First-principles data

HSE06-D3(BJ)//r2SCAN+rVV10 run on hydroxylated bixbyite In₂O₃(111) surface with a bridging OH density of 3.4 nm⁻², reaction O-H* + SnMe(NMe2)3 → O-SnMe(NMe2)2* + HNMe2 (first ligand exchange), lateral cell area of 1.78 nm² (remark: r2SCAN+rVV10 missed its lab check on barriers; a barrierless path may exist; the saddle may be that of another motion) finished: reaction barrier starting from an intermediate, E_act = 0.12 eV, transition-state energy relative to the separated reactants = -1.53 eV, barrier for the back reaction of the adsorbed products = 0.44 eV
RPBE//r2SCAN+rVV10 run on α-cristobalite SiO₂(101) surface with 4.9 single silanol groups/nm², reaction O-H* + SiCl4 + NMe3 → O-SiCl3* + NMe3·HCl (first ligand exchange), lateral cell size 1.63 nm² (remark: r2SCAN+rVV10 missed its lab check on barriers; a lower path may exist) finished: activation energy E_a measured from the adsorbed state = 1.30 eV, transition-state energy relative to the separated reactants = 1.24 eV, transition-state energy relative to the adsorbed products = 2.27 eV, overall kinetic barrier (largest E_later − E_earlier over all pairs of states, counting desorption) = 1.30 eV
RPBE//r2SCAN+rVV10 run on clean GaN(101̄0) surface, etch step NF3(g) → 3 F (each on 1 Ga) + N (on 1 N), which frees N2, with the surface's Ga-N formed, and Ga-N and Ga-N parted (NF3 breaking its N-F bond), 0.99 nm² slab model (remark: not checked against measurements) finished: E_a (from the adsorbed state) = 0.12 eV, transition-state energy relative to the separated reactants = 0.29 eV, backward barrier = 7.67 eV, E_a,overall (largest value of later-state energy minus earlier-state energy) = 0.29 eV
rev-vdW-DF2//r2SCAN+rVV10 run on clean InAs(110) surface, etch step HCl(g) → Cl (on 1 In) + H (on 1 As) (HCl splitting its H-Cl bond, starting over In and As), 1.57 nm² slab model (remark: not checked against measurements) finished: E_a (from the adsorbed state) = 0.01 eV, transition-state energy relative to the separated reactants = -0.49 eV, backward barrier = 0.43 eV
r2SCAN+rVV10 run on a-Si₂N₂O (1.7 NH₂ nm⁻², 3.4 OH nm⁻², 3.4 NH nm⁻²), etch step (*NH)2(*O)Si(OH) + HF(g) + NH3(g) → (*NH)(*O)SiF(OH) + *NH2 + NH3(g) (HF breaking the Si-N back bond, with NH3 as the proton's relay), cleavage of the 1.73 Å bond of the Si initially coordinated by O at 1.62 and 1.66 Å and N at 1.70 and 1.73 Å, cell area 1.18 nm² (remark: this method missed its lab check on barriers; a higher saddle may lie on the way; a proton is already shared or passed in the adsorbed state; its edge-sharing tetrahedra may be unusually reactive; one patch of a glass that a learned potential made; one site of one small amorphous model; the surface is metastable, as it has a lower form) finished: E_a (from the adsorbed state) = 1.18 eV
rev-vdW-DF2//r2SCAN+rVV10 run on germanium (100) surface in the 2×1 reconstruction with one fluorine atom at each end of every dimer, etch step (*Ge)2GeF2 + H2O(g) → (*Ge)GeF2(OH) + *GeH (H2O breaking the Ge-Ge back bond; once the site has reacted with 1 F2), 1.28 nm² slab model (remark: r2SCAN+rVV10 missed its lab check on barriers) finished: E_a (from the adsorbed state) = 1.45 eV, transition-state energy relative to the separated reactants = 0.78 eV, backward barrier = 0.58 eV
rev-vdW-DF2//r2SCAN+rVV10 run on (110) ZnF₂, ligand transfer F* + Hacac → acac* + HF, which hands acac to a top Zn atom (originally bonded to 5 F), A = 1.65 nm² per surface cell (remark: r2SCAN+rVV10 missed its lab check on barriers; a lower path may exist) finished: E_a from the adsorbed state = 0.98 eV, transition-state energy relative to the separated reactants = -0.48 eV, E_TS − E_products(ads) = 0.08 eV
r2SCAN+rVV10 run on Si₀.₅Ge₀.₅(100)-(2×1) with one Cl per dimer atom, etch step (*Si)2SiCl2 + Cl(g) → (*Si)SiCl3 + *Si• (Cl• breaking the Si-Si back bond; once the site has reacted with 1 Cl2), r(Si–Cl) 2.04 and 2.06 Å, r(Si–Si) 2.33 and 2.34 Å in the initial state, 1.22 nm² cell (remark: this method missed its lab check on barriers; includes the strain of a crowded layer; no saddle was found; one random arrangement of the alloy; semilocal DFT tends to lower or remove radicals' barriers; the barrier from the intact adsorbed state is unknown; the path was followed in a higher electronic state) finished: E_TS − E_IS = 0.00 eV
HSE06-D3(BJ)//r2SCAN+rVV10 run on β-Si₃N₄(0001) passivated by 6.0 NH₂ and 6.0 NH per nm², etch step (*N)2SiF2 + HF(g) → (*N)SiF3 + *NH (HF breaking the Si-N back bond; once the site has reacted with 1 HF; the site also has a dative bond to *NH2), A = 1.50 nm² per surface cell (remark: r2SCAN+rVV10 missed its lab check on barriers; a higher saddle may lie on the way) finished: E_a from the adsorbed state = 1.29 eV, transition-state energy relative to the separated reactants = 0.46 eV, barrier height for the reverse reaction = 1.26 eV
RPBE//r2SCAN+rVV10 run on fivefold-coordinated site on ScF₃(100), ligand transfer F* + Ga(CH3)3 → CH3* + GaF(CH3)2, which hands CH3 to a top Sc atom (originally bonded to 5 F), A = 1.62 nm² per surface cell (remark: r2SCAN+rVV10 missed its lab check on barriers; a lower path may exist) finished: E_a from the adsorbed state = 1.29 eV, transition-state energy relative to the separated reactants = 1.34 eV, E_TS − E_products(ads) = 0.24 eV, overall barrier height with desorption, max(E_j − E_i) for state j after state i = 1.59 eV
HSE06-D3(BJ)//r2SCAN+rVV10 with a ωB97M-V cluster correction run on Si(111), with one OH on each top Si atom, reaction O-H* + AlMe3 → O-AlMe2* + CH4 (first ligand exchange), lateral cell size 1.15 nm² (remark: r2SCAN+rVV10 missed its lab check on barriers) finished: activation energy E_a measured from the adsorbed state = 0.61 eV, transition-state energy relative to the separated reactants = -0.55 eV, transition-state energy relative to the adsorbed products = 1.65 eV
HSE06-D3(BJ)//r2SCAN+rVV10 run on clean (111)A surface of GaAs with 2×2 reconstruction, reaction Ga(C2H5)3(g) → Ga(C2H5)2* + C2H5* (dissociative adsorption; Ga(C2H5)2 goes to the As atom and C2H5 to the Ga atom) at two bonded surface atoms (bare Ga and bare As), lateral cell area of 1.66 nm² (remark: r2SCAN+rVV10 missed its lab check on barriers) finished: E_a from the adsorbed state = 0.10 eV, transition-state energy relative to the separated reactants = -0.99 eV, reverse activation barrier E_a(rev) = 0.82 eV, overall kinetic barrier (largest cumulative energy climb between any state and a later one) = 0.10 eV
RPBE//r2SCAN+rVV10 run on (011̄2) InF₃, ligand transfer F* + AlCl3 → Cl* + AlFCl2, which hands Cl to a top In atom (originally bonded to 6 F), A = 1.17 nm² per surface cell (remark: r2SCAN+rVV10 missed its lab check on barriers; a higher saddle may lie on the way; a lower path may exist) finished: E_a from the adsorbed state = 0.63 eV, transition-state energy relative to the separated reactants = -0.48 eV, E_TS − E_products(ads) = 0.18 eV
RPBE//r2SCAN+rVV10 run on Al₀.₅Ga₀.₅N(0001) with H covering the rest of the surface, reaction NH3(g) + CH3* → NH2* + CH4(g) (exchange with a surface group; the molecule's H atom bonds to the surface group's C atom, and the rest of the molecule stays on the surface) at a surface Ga atom, H on three top atoms in four, a neighbouring Ga bears H, 1.02 nm² cell (remark: not checked against measurements; one random arrangement of the alloy) finished: activation energy E_a measured from the adsorbed state = 1.50 eV, transition-state energy relative to the separated reactants = -0.11 eV, transition-state energy relative to the adsorbed products = 0.66 eV
HSE06-D3(BJ)//r2SCAN+rVV10 run on clean w-ZnO(101̄0), reaction AlMe2* → AlMe* + Me* (further dissociation; following AlMe3 → AlMe2* + Me*; the grafted Al is bonded to two O and one Zn of the surface), lateral cell area of 1.34 nm² (remark: not checked against measurements) finished: activation barrier = 0.66 eV, reverse activation barrier E_a(rev) = 0.71 eV
rev-vdW-DF2//r2SCAN+rVV10 run on GaF3(01-12) at its fivefold site, ligand transfer F* + SiCl3(CH3) → Cl* + SiFCl2(CH3), which hands Cl to a top Ga atom (originally bonded to 5 F), 2.01 nm² cell (remark: r2SCAN+rVV10 missed its lab check on barriers) finished: E_a from the adsorbed state = 0.44 eV, transition-state energy relative to the separated reactants = -0.26 eV, E_TS − E_products(ads) = 0.85 eV
HSE06-D3(BJ)//r2SCAN+rVV10 run on In-adatom-stabilized clean InN(0001)-(2×2) surface, reaction Si2H6(g) → SiH3* + SiH3* (dissociative adsorption; SiH3 goes to the In adatom and SiH3 to the In rest atom) at an adatom and the nearest rest atom (bare In and bare In), lateral cell area of 1.30 nm² (remark: r2SCAN+rVV10 missed its lab check on barriers; a lower path may exist; its electronic state is in doubt; the surface has already gained unpaired spins) finished: E_a from the adsorbed state = 1.11 eV, overall kinetic barrier (largest cumulative energy climb between any state and a later one) = 1.11 eV
r2SCAN+rVV10 run on HfSiO₄ (amorphous), reaction Si-O + HBr → Si-Br + H-O of one molecule with one Si-O bond, one site chosen for a low-lying TS, bond length 1.61 Å, attacked Si neighbors: 4 O, leaving O neighbors: 1 Si + 1 Hf, Si–O–Hf angle: 109° (remark: barely checked against measurements; a learned potential made the glass; other bonds change too; probably about 0.2 eV too low, to judge by coupled cluster on molecules; the search is unsure in glasses with a metal; the molecule is no longer intact at the start; the attacked bond doesn't fully break; a higher saddle may lie on the way) finished: barrier height from the molecule's lowest-energy configuration adjacent to the bond = 0.55 eV
r2SCAN+rVV10 run on hydroxylated rutile SnO₂(110) with terminal OH at 4.7 nm⁻² and bridging OH at 4.7 nm⁻², reaction O-H* + O-SnI3* → (O)2SnI2* + HI (later ligand exchange; following O-H* + SnI4 → O-SnI3* + HI; the grafted Sn is bonded to one O and one OH of the surface), lateral cell area of 1.29 nm² (remark: this method missed its lab check on barriers; a lower path may exist; sensitive to the slab's thickness; the saddle may be that of another motion) finished: activation barrier = 1.18 eV, activation energy of the reverse reaction starting from an intermediate = 0.04 eV, overall kinetic barrier for reaction and desorption (largest cumulative climb between any state and a later one) = 1.43 eV
rev-vdW-DF2//r2SCAN+rVV10 run on amorphous InGaZnO₄ surface with an OH density of 6.9 nm⁻², reaction O-SiH2Cl* + H2O → O-SiH2(OH)* + HCl (co-reactant's ligand exchange; following O-H* + SiH2Cl2 → O-SiH2Cl* + HCl; the grafted Si is bonded to one O of the surface), lateral cell area of 1.16 nm² (remark: r2SCAN+rVV10 missed its lab check on barriers; one patch of a glass that a learned potential made; other bonds change too; the saddle covers only part of the step) finished: E_a from the adsorbed state = 1.06 eV, transition-state energy relative to the separated reactants = 0.38 eV, activation energy of the reverse reaction starting from an intermediate = 0.92 eV
rev-vdW-DF2//r2SCAN+rVV10 run on (001) surface of monoclinic HfO₂, hydroxylated with 7.6 bridging OH per nm², reaction O-AlEt2* + H2O → O-AlEt(OH)* + C2H6 (co-reactant's ligand exchange; following O-H* + AlEt3 → O-AlEt2* + C2H6; the grafted Al is bonded to two O of the surface), lateral cell size 1.06 nm² (remark: r2SCAN+rVV10 missed its lab check on barriers; the barrier may be largely the molecule's release from another site) finished: activation energy E_a measured from the adsorbed state = 0.68 eV, transition-state energy relative to the separated reactants = -0.22 eV, transition-state energy relative to the adsorbed products = 2.29 eV
rev-vdW-DF2//r2SCAN+rVV10 run on unmodified (001) face of monoclinic-phase WO₃, etch step CH2F2(g) → CH2F (on 1 O) + F (on 1 W) (CH2F2 breaking its C-F bond), A = 1.08 nm² per surface cell (remark: not checked against measurements) finished: E_a from the adsorbed state = 1.33 eV, transition-state energy relative to the separated reactants = 0.87 eV, barrier height for the reverse reaction = 1.31 eV, overall barrier height, max(E_j − E_i) for state j after state i = 1.33 eV
rev-vdW-DF2//r2SCAN+rVV10 run on unmodified (1̄11) face of monoclinic-phase ZrO₂, etch step *OH + *OH → *O + H2O(g) (H2O forming from OH and a neighbouring OH; once the site has reacted with 2 HF), A = 1.33 nm² per surface cell (remark: not checked against measurements; the initial surface may have a lower form) finished: activation barrier = 1.46 eV, E_TS − E_products(ads) = 0.54 eV
ωB97M-V//r2SCAN+rVV10 run on α-Al₂O₃(0001), hydroxylated, 15.3 bridging OH groups/nm², reaction O-AlBr2* + H2O → O-AlBr(OH)* + HBr (co-reactant's ligand exchange; following O-H* + AlBr3 → O-AlBr2* + HBr; the grafted Al is bonded to one O and two OH of the surface), lateral cell area of 1.37 nm² (remark: r2SCAN+rVV10 missed its lab check on barriers; a lower path may exist; the saddle may be that of another motion) finished: E_a from the adsorbed state = 0.55 eV, transition-state energy relative to the separated reactants = -0.19 eV, reverse barrier (from the adsorbed state) = 0.30 eV
rev-vdW-DF2//r2SCAN+rVV10 run on clean germanium (001) surface with a 2×1 reconstruction, reaction SiHCl3(g) → SiCl3* + H* (dissociative adsorption; SiCl3 goes to the Sn atom and H to the Ge atom) at the two atoms of one dimer (bare Ge and bare Sn), lateral cell area of 2.56 nm² (remark: r2SCAN+rVV10 missed its lab check on barriers) finished: E_a from the adsorbed state = 0.85 eV, transition-state energy relative to the separated reactants = 0.46 eV, reverse activation barrier E_a(rev) = 1.53 eV, overall kinetic barrier (largest cumulative energy climb between any state and a later one) = 0.85 eV
HSE06-D3(BJ)//r2SCAN+rVV10 run on diamond(100)-(2×1), with one H on each dimer atom, etch step (*C)2(*CH)CH + H(g) → (*C)(*CH)CH2 + *C• (H• breaking the C-C back bond), 1.01 nm² cell (remark: this method missed its lab check on barriers; semilocal DFT tends to lower or remove radicals' barriers) finished: E_a from the adsorbed state = 1.69 eV, transition-state energy relative to the separated reactants = 1.69 eV, barrier height for the reverse reaction = 1.00 eV, overall barrier height, max(E_j − E_i) for state j after state i = 1.69 eV
PBE0-D3(BJ) on r2SCAN+rVV10 geometries run on amorphous SiO2 with one OH group to six Si (modelled as Si36O75H6), reaction Si-OH + HBr → Si-Br + H2O of one molecule with one Si-OH bond, at one 1.61 Å bond picked as typical, with the attacked Si bonded to 4 O, and the leaving O to 1 H and 1 Si at an angle of 121° to the bond (remark: barely checked against measurements; the glass is a bond-switching model; probably about 0.2 eV too low, to judge by coupled cluster on molecules; the highest of 2 saddles; a higher saddle may lie on the way) finished: barrier height from the molecule's lowest-energy configuration adjacent to the bond = 1.39 eV